First-principles data

hexagonal perovskite Ba5Ta4O15, P incorporated on the O sublattice (site 1 of 3), substitution level 1/15
functional: r2SCAN meta-GGA
energy of substitution: 7.2 eV

Hf2GaN in R-3m, #166, Pb incorporated on the Hf sublattice, substitution level 1/14
functional: PET-OMAD-S (machine-learned potential)
energy of substitution: 2.9 eV

wurtzite MgTe in P63mc, Ti substituting for Mg, 1 in 24
functional: SevenNet-0 (machine-learned potential)
energy of substitution: 1.4 eV

Sr3GeO5 in I4/mcm, In substituting for Ge, 1 in 4
functional: PET-OMat-S (machine-learned potential)
energy of substitution: 3.4 eV

MgLa2CoC in P4/mmm, P substituting for C, 1 in 6
functional: GGA-PBEsol
energy of substitution: -1.6 eV

Ga6P5As in P31m, Ge substituting for P (site 1 of 2), 1 in 15
functional: GGA-PBEsol
remark: doubtful
energy of substitution: 1.5 eV

In3Al3PAs5 in Pm, #6, S incorporated on the As sublattice (site 3 of 5), substitution level 1/10
functional: r2SCAN meta-GGA
energy of substitution: 0.2 eV

In4Ga3P3Sb4 in P1, Mg substituting for In (site 2 of 4), 1 in 8
functional: PET-MAD-S 1.6 (machine-learned potential)
energy of substitution: 0.0 eV

MgI2 in P3m1, #156, S incorporated on the I sublattice (site 3 of 6), substitution level 1/24
functional: rVV10
energy of substitution: 1.6 eV

Mg3Nb6O11 in P-3m1, Y substituting for Mg (6-fold site), 1 in 6
functional: vdW-DF-cx
remark: doubtful: it includes the strain energy of another functional's geometry
energy of substitution: -0.6 eV

GaAlBN3 in P2_1, #4, Si incorporated on the B sublattice, substitution level 1/6
functional: GGA-PBEsol
energy of substitution: 2.1 eV

Mo3ReSe8 in Imm2, As substituting for Se (site 4 of 4), 1 in 16
functional: HSE06+D3(BJ)
remark: doubtful: it includes the strain energy of another functional's geometry
energy of substitution: 0.0 eV